{"formula": "orthorhombic PdPtS2", "sg": "Pmna, No. 53", "xc": "r²SCAN", "energy offset between the first and second valence bands [eV]": 0.03}
{"formula": "trigonal Rb3Na(SeO3)2", "sg": "P-3m1, No. 164", "xc": "r²SCAN", "energy offset between the first and second valence bands [eV]": 0.01}
{"formula": "Cs3Nd2DyO6", "sg": "C2/m", "xc": "r²SCAN", "energy offset between the first and second valence bands [eV]": 0.00}
{"formula": "monoclinic Rb2CeCl4F2", "sg": "C2/m, No. 12", "xc": "r2SCAN+rVV10", "energy offset between the first and second valence bands [eV]": 0.07}
{"formula": "Tl4TiS4", "sg": "P21/c", "xc": "r2SCAN+rVV10", "energy offset between the first and second valence bands [eV]": 0.00}
{"formula": "tetragonal CaMoO4", "sg": "I41/amd, No. 141", "xc": "r²SCAN", "energy offset between the first and second valence bands [eV]": 0.01}
{"formula": "hexagonal K6InTe4Cl", "sg": "P63mc, No. 186", "xc": "r2SCAN+rVV10", "energy offset between the first and second valence bands [eV]": 0.12}
{"formula": "orthorhombic Er2ZrS5", "sg": "Pnma, No. 62", "xc": "r²SCAN", "energy offset between the first and second valence bands [eV]": 0.10}
{"formula": "rhombohedral Rb2PdTe3O12", "sg": "R-3m, No. 166", "xc": "r²SCAN", "energy offset between the first and second valence bands [eV]": 0.00}
{"formula": "C18H24N6O6S2", "sg": "P-1", "xc": "r2SCAN+rVV10", "energy offset between the first and second valence bands [eV]": 0.45}
{"formula": "hexagonal Ba3Rh2MoO9", "sg": "P63/mmc, No. 194", "xc": "r²SCAN", "energy offset between the first and second valence bands [eV]": 0.00}
{"formula": "Ba2Si2O5(OH)2·H2O", "sg": "Fdd2", "xc": "r²SCAN", "energy offset between the first and second valence bands [eV]": 0.00}
{"formula": "monoclinic C4H10HgS2", "sg": "C2/c, No. 15", "xc": "r2SCAN+rVV10", "energy offset between the first and second valence bands [eV]": 0.00}
{"formula": "triclinic C22H24Cd2N10O12S2", "sg": "P-1, No. 2", "xc": "r2SCAN+rVV10", "energy offset between the first and second valence bands [eV]": 0.00}
{"formula": "triclinic C14H14IN3O3S", "sg": "P-1, No. 2", "xc": "r2SCAN+rVV10", "energy offset between the first and second valence bands [eV]": 0.04}
{"formula": "tetragonal RbNa2NbO4", "sg": "I-42m, No. 121", "xc": "r²SCAN", "energy offset between the first and second valence bands [eV]": 0.00}